θ-alumina, F_O-F_O complex, charge +1, spin 1/2, on the O site with 3 Al at a mean 1.83 Å and the O site with 3 Al at a mean 1.79 Å, about C1 symmetry, nucleus: O with 4 Al at 1.79 to 2.00 Å, 3.27 Å from the atom with the most spin | DD-PBE0 on HSE06 geometries (remark: this charge is never the stable one) | ¹⁷O isotropic hyperfine coupling constant -47.5 MHz | A_dip(¹⁷O) (A∥ = A_iso + 2A_dip) -5.39 MHz | ¹⁷O quadrupole coupling constant -1.03 MHz | Voronoi atomic spin population ρ 0.042 electrons